Simulation summary

ordered Hf2TiSi1.5Ge0.5 [#38] was studied in DFT (r2SCAN), where its mean bond length at the Ge site for 9-fold coordination equals 2.724 Å.
A (110)-oriented surface of Ti4CoZn3 [#123] (10.7 Å thick film) was studied in DFT-PBEsol, where its magnetic moment equals 0.22 μB/atom.
CoI3 [#148] was studied in r²SCAN+rVV10, where its atomic volume equals 31.0 Å³/atom.
BaSr2V3O9 [P-3m1] was studied in hybrid DFT (HSE06), where its near-Fermi-level density of states (DOS, window half-width ≈ 0.4 eV) equals 0.278 states/eV per atom.
Within DFT-PBEsol, a neutral Hf-on-Ru antisite defect in HfCrRuAl [#216] (32-atom simulation cell) (remark: doubtful) is found to have a theoretical gap between the highest occupied and lowest unoccupied levels of 0.000 eV.
ordered Zn0.2Cd0.8Se0.4S0.6 [#5] was studied in hybrid DFT (HSE06), where its mean bond length at the Se site for 4-fold coordination equals 2.606 Å and its mean bond length at the S site for 4-fold coordination equals 2.523 Å.
A (11-20)-oriented surface of HgZn2S3 [#160] (7.8 Å thick film) was studied in hybrid DFT (HSE06), where its E_vac − E_VBM equals 6.60 eV.
Within DFT (r2SCAN), Ag on the Pd site in Au2PdSn [#119] (1 of 8 replaced) is found to have a unit-cell edge length a of 4.139 Å, a c lattice constant of 8.402 Å, an average nearest-neighbor distance at the 12-coordinate dopant site of 2.965 Å and a ΔV/V (per-atom volumes) of 0.749 %.
A (100)-oriented surface of AgSn5Sb4 [#139] (12.0 Å thick film) was studied in HISS (remark: doubtful: it includes the strain energy of another functional's geometry), where its surface energy γ equals 0.23 J/m².
Within DFT-PBEsol, the (110) surface of Li2CaI4 [C2/m] (8.6 Å film) is found to have a surface energy γ of 0.19 J/m².
P on the O site in silver metaborate [#122] (1 of 16 replaced) was studied in hybrid DFT (HSE06) (remark: doubtful: it includes the strain energy of another functional's geometry), where its substitution energy equals 3.64 eV.
Within AM05, BaAu11Zn [#12] is found to have a near-Fermi-level density of states (DOS, window half-width ≈ 0.4 eV) of 0.285 states/eV per atom.
A (110)-oriented surface of monoclinic wolframite scandium niobate (3.7 Å thick film) was studied in GAM, where its electron affinity equals 3.51 eV.
Within DFT (r2SCAN), the (11-20) surface of CdInPS [R3m] (6.2 Å film) is found to have a theoretical band-gap energy of 1.74 eV.
Within rev-vdW-DF2, a (101)-oriented surface of germanium [#136] (hydrogen-terminated film, 9.7 Å thick) is found to have an E_vac − E_VBM of 5.17 eV.
Mg2In9Bi [#123] was studied in DFT (r2SCAN) (remark: doubtful: the k-mesh, or the interpolation on it, may be too coarse), where its unit-cell edge length a equals 4.740 Å and its c lattice constant equals 13.73 Å.
Within PET-OMat-S (machine-learned potential), MoPtNi2 [#139] is found to have a lowest zone-center optical phonon frequency (negative if imaginary) of 142.2 cm^-1.
Within PET-MAD-S 1.6 (machine-learned potential), a (100)-oriented surface of Hf5C4N [#12] (14.1 Å thick film) is found to have a surface energy γ of 4.28 J/m².
A (11-20)-oriented surface of RbZnP [#194] (6.1 Å thick film) was studied in optPBE-vdW, where its electron affinity equals 2.87 eV.
Within r²SCAN+SOC, I on the S site (3-fold site) in Bi3S4 [#166] (1 of 16 replaced) (remark: doubtful: it includes the strain energy of another functional's geometry) is found to have a substitution energy of 0.16 eV.
Tl2CdSe2 [#55] was studied in DFT (r2SCAN), where its formation enthalpy equals -0.40 eV per atom.
Within DFT (r2SCAN), a (001)-oriented surface of copper tungstate [#14] (10.5 Å thick film) (remark: not the ground state) is found to have an electron affinity of 5.90 eV.
Within vdW-DF2, a neutral missing As atom (next to 4 Al) in ordered In0.25Al0.75P0.5As0.5 [#156] (32-atom simulation cell) (remark: doubtful) is found to have a theoretical largest spacing between adjacent energy levels near the Fermi level of 0.401 eV.
A (110)-oriented surface of Ti3Pt5 [#123] (11.7 Å thick film) was studied in DFT-PBEsol, where its near-Fermi-level density of states (DOS, window half-width ≈ 0.2 eV) equals 0.673 states/eV per atom.
Within DFT-PBEsol, the (11-20) surface of Ge6SiC [R3m] (5.7 Å film) is found to have a surface energy γ of 0.73 J/m².
Within mBEEF, Sc4N2O3 [#12] (remark: doubtful: it includes the strain energy of another functional's geometry) is found to have a formation enthalpy of -2.86 eV per atom.
A neutral missing Ba atom in Ba2Ti5O9 [#123] (32-atom simulation cell) was studied in DFT (r2SCAN), where its near-Fermi-level density of states (DOS, window half-width ≈ 0.4 eV) equals 0.345 states/eV per atom.
Within r²SCAN+rVV10, a (100)-oriented surface of YNiCuSi2 [#119] (7.9 Å thick film) is found to have an electron work function of 4.26 eV.
Ti2IrO5 [C2/m] was studied in MACE-MPA-0 (machine-learned potential), where its atomic volume equals 11.7 Å³/atom.
A (010)-oriented surface of ScZr2P [#63] (10.4 Å thick film) was studied in DFT (LDA), where its near-Fermi-level density of states (DOS, window half-width ≈ 0.2 eV) equals 1.227 states/eV per atom.
Within HSE06@PBE, a (010)-oriented surface of ordered Mg0.5Zn0.5O [#26] (5.6 Å thick film) is found to have an electron affinity of 3.01 eV.
Within hybrid DFT (HSE06), As substituting for N in PNO [Cc] (25% As) is found to have a theoretical largest spacing between adjacent energy levels near the Fermi level of 3.915 eV and a theoretical gap between the highest occupied and lowest unoccupied levels of 3.915 eV.